{"compound": "α-alumina", "system": "Zn_Al–Zn_Al complex, charge 0, spin 1, about Ci symmetry, nucleus: O with 3 Al at 1.83 to 1.94 Å and 1 Zn at 1.93 Å, 2.82 Å from the atom with the most spin, mean of 2 alike", "method": "DFT-HSE06", "remark": "HSE06, which gave the structure, may spread the hole too far", "oxygen-17 hyperfine interaction tensor eigenvalue closest to zero [MHz]": 1.08, "oxygen-17 hyperfine interaction tensor eigenvalue with the middle absolute value [MHz]": 1.45, "¹⁷O HFC principal value Aii (greatest in magnitude) [MHz]": -17.9, "core contribution to the ¹⁷O Fermi contact term [MHz]": 5.31}
{"compound": "monoclinic HfO2", "space_group": "P21/c", "system": "Si on Hf's site next to Sn on Hf's site, charge +1, spin 1/2, about C1 symmetry, nucleus: O with 1 Si at 1.67 Å and 2 Hf at 2.21 to 2.76 Å, 2.14 Å from the atom with the most spin", "method": "DFT-HSE06", "oxygen-17 hyperfine interaction tensor eigenvalue closest to zero [MHz]": -8.31, "oxygen-17 hyperfine interaction tensor eigenvalue with the middle absolute value [MHz]": -9.63, "¹⁷O HFC principal value Aii (greatest in magnitude) [MHz]": -176, "core contribution to the ¹⁷O Fermi contact term [MHz]": 47.4}